Compound & Symmetry & Case & Method & Remark & Result \\
\hline
V_O near the a-Al$_2$O$_3$/1L-WSe$_2$ interface & - & 2.1 Å into the amorphous Al2O3 from interface 2, at a site bonded to 3 Al, Fermi level at the VBM of monolayer WSe2, against O2 molecules & HSE06+D3(BJ) & one site in one model; not converged with the cell's size; a lower structure may be missing; not checked against measurements & formation energy (q = +2) 6.78 eV \\
cubic diamond (carbon) & - & V$_{C}$-V$_{C}$ complex, charge -1, spin 1/2, about Cs symmetry, nucleus: C with 3 C at 1.50 to 1.51 Å, 3.05 Å from the atom with the most spin & DFT-HSE06 & may be spin-contaminated & ¹³C hyperfine A-tensor eigenvalue closest to zero 109 MHz; ¹³C hyperfine principal value A$_2$ (intermediate in magnitude) 111 MHz; largest-magnitude principal component of the carbon-13 HFC tensor 237 MHz; core-polarization contribution to the ¹³C isotropic hyperfine coupling constant -48.8 MHz \\
reaction CoCp(CO)2* → Co(cyclo[CCHCHCHCH])(CO)2* + H* on Co/Si-terminated CoSi(100) precovered with 15.4 H per nm² & - & 1.56 nm² cell & r2SCAN+rVV10//rev-vdW-DF2 & the same calculation in rev-vdW-DF2 missed its lab check on clean surfaces' barriers; the barrier may be too high, as the path starts above the reactants' lowest state; the slab's lower magnetic state isn't used & reaction barrier measured from the adsorbed reactant 0.61 eV; apparent activation energy relative to the gas-phase reactant -1.07 eV; ΔΔE_TS (covered − clean, each vs. gas phase) 1.36 eV \\
osmium (Os) & P6$_3$/mmc & vacancy-mediated Y diffusion, on Os's site, paired with a vacancy of Os & PBEsol on r2SCAN geometries & not checked against measurements & in-plane migration barrier, (001) plane 3.14 eV; upper bound on the barrier to 3D long-range migration, E$_m$ 3.32 eV; E$_{saddle}$,max (solute hops) − E$_{min}$ (solute–vacancy pair) 0.81 eV; E$_b$(solute–vacancy), with E$_b$ > 0 for attraction 0.96 eV \\
antipolar orthorhombic (Pbca) ZrO2 with N on 3.12% of the anion sites and F on 3.12% of the anion sites & - & stress-free, Zr32O60N2F2 cell & HSE06 on r2SCAN+rVV10 geometries & not checked against measurements & computed E$_g$ (counting any defect levels) 5.0 eV \\
amorphous In-Zn-O with In:Zn = 1:2 & - & In atom (bonded to 5 O; 3.22 Å from the defect) at an O vacancy with two H 4.1 and 4.2 Å away (charge 0; as two H on metals; the missing O was bonded to 4 In; the metals nearest to the vacant site are In at 2.3 Å, In at 2.6 Å, In at 2.6 Å, In at 2.8 Å and Zn at 3.0 Å) & HSE06 on r2SCAN geometries & such values missed their lab check, which had only other elements; a learned potential made the glass & ¹¹⁵In quadrupolar coupling constant C_Q -301 MHz \\
wurtzite aluminum nitride & - & S$_{N}$ center, charge 0, spin 1/2, about Cs symmetry, nucleus: Al with 4 N at 1.88 to 1.91 Å, 3.26 Å from the atom with the most spin & r2SCAN on HSE06 geometries & - & ²⁷Al quadrupolar coupling constant -2.40 MHz; spin density integrated over the atom's Voronoi cell 0.012 electrons \\
alpha-quartz germanium dioxide & - & N$_{O}$-H$_{i}$ complex, charge +1, C1 symmetry, atom: the defect's N, with 1 H and 2 Ge as neighbours & DFT-r2SCAN & - & Einstein frequency along the stiffest axis (all other atoms fixed) 943 cm-1; second-highest vibrational wavenumber from the single-atom partial Hessian (all other atoms frozen) 733 cm-1; ν̃_E (softest axis, all other atoms fixed) 372 cm-1 \\
4H-silicon carbide & P6$_3$mc & Be$_{Si}$-P$_{Si}$ complex, 4H polytype, charge 0, spin 1/2, on the hexagonal site of Si and the quasi-cubic site of Si, about C1 symmetry, nucleus: Si with 4 C at 1.86 to 1.90 Å, 1.86 Å from the atom with the most spin, the 3rd highest in isotropic coupling's size of 3 such & DFT-HSE06 & - & spin density integrated over the atom's Voronoi cell 0.003 electrons; s-orbital spin population in the atom's PAW sphere -0.003 electrons; integrated p spin density inside the atomic PAW sphere -0.007 electrons; d-orbital spin population in the atom's PAW sphere 0.008 electrons \\
amorphous SiO2 with 1.4 free OH per nm² & - & reaction Si(OCH3)4* + 4 H* (on O) → Si vacancy holding 4 H + Si(OCH3)4(g) at a top Si atom (originally bonded to 4 O), 1.45 nm² cell & RPBE//r2SCAN+rVV10 & not checked against measurements; a state may be metastable; another Si also takes a fifth neighbour, which the equation doesn't show; one patch of a glass that a learned potential made; the site is in a strained three-membered ring; the surface is metastable, as it has a lower form & energy cost of releasing the etch product from the surface into the gas phase 0.54 eV \\
bare (110)-oriented RuO$_2$ surface & - & ordered monolayer of the alcohol C4H10O (R-OH → RO* + H*, R = butyl, H* on a surface anion), 3.4 molecules per nm², 2 per cell & rev-vdW-DF2 & this kind of calculation missed its lab check; r2SCAN+rVV10's magnetism here may be an artefact; such tilts were far too large; without spin, though the layer may be magnetic & average angle between the molecular tails and the surface normal 58.5 ° \\
amorphous In-Ga oxide (In:Ga = 1:5) & - & Ga atom (bonded to 4 O; 3.88 Å from the defect) at an O vacancy (charge 0; the missing O was bonded to 3 Ga; nearest metals Ga at 1.5 Å, Ga at 1.5 Å, Ga at 3.4 Å, Ga at 3.7 Å and Ga at 3.7 Å) & LAK on r2SCAN geometries & such values missed their lab check; a learned potential made the glass; includes a lasting rearrangement of the glass & ⁷¹Ga QCC (C_Q) -20.3 MHz \\
Al diffusion along the Σ5 (310)[001] symmetric tilt grain boundary in fcc Rh & - & - & RPBE & the same calculation in r2SCAN missed its lab check & migration barrier of the Al_Rh–V_Rh complex in the [001] direction 0.82 eV; migration barrier of the Al_Rh–V_Rh complex in the [1$\bar{3}$0] direction 0.83 eV; Al interstitial(cy) migration barrier along [1$\bar{3}$0] 1.85 eV \\
amorphous In-Zn-O with In:Zn = 1:3 & - & In atom (neighbours O at 2.07, 2.09, 2.18 and 2.21 Å; nearest metal Zn at 2.99 Å; 2.61 Å from the defect) at an O vacancy holding one H (charge 0; as H on metal; the missing O was bonded to 2 In and 2 Zn; nearest metals In at 2.0 Å, Zn at 2.1 Å, Zn at 2.3 Å, In at 2.6 Å and Zn at 2.7 Å) & HSE06 on r2SCAN geometries & a learned potential made the glass; it may ionize in a larger cell; this form is never the stable one in HSE06 & s-orbital spin population in the atom's PAW sphere 0.044 electrons; p component of the local spin magnetization in the PAW sphere 0.038 electrons; d-orbital spin population in the atom's PAW sphere 0.014 electrons \\
hydroxylated bixbyite Y2O3(111), with 3.1 bridging OH per nm² & - & Si atom (in SiH3; bonded to 3 H, and to O of the surface) of the adsorbed product of the step O-H* + SiH3(NiPr2) → O-SiH3* + HNiPr2, coverage 0.52 per nm² & HSE06 ΔSCF on r2SCAN+rVV10 geometries & its lab check passed, but had no case like this; the product may have lower forms & Si 2p3/2 BE (vs. E$_{vac}$ of the adsorbate-free surface, one-point calibration to experiment) 105.63 eV \\
β-silicon nitride & - & Ir$_{Si}$ center, charge -2, spin 1/2, about C1 symmetry, nucleus: Si with 4 N at 1.63 to 1.77 Å, 3.04 Å from the atom with the most spin & r2SCAN on HSE06 geometries & the ground state is unsure; the isotropic part lacks core polarization & ²⁹Si a$_{iso}$ -13.5 MHz; silicon-29 dipolar hyperfine coupling constant (A∥ − A$_{iso}$)/2 -1.04 MHz \\